r²SCAN gives an O atom (bonded to 1 In, 1 Ga and 1 Zn; 3.46 Å from the defect) at interstitial H (charge -1; as H on metal; nearest metals In at 1.8 Å, In at 1.9 Å, Zn at 2.6 Å, Ga at 2.8 Å and In at 3.4 Å) in low-density a-InGaZnO$_4$ (ρ = 5.24 g/cm³) (remark: such values missed their lab check; a learned potential made the glass; usually not the lowest form at this charge; includes a lasting rearrangement of the glass) a NQCC C_Q for ¹⁷O of 5.14 MHz and an electric field gradient asymmetry parameter of 0.19.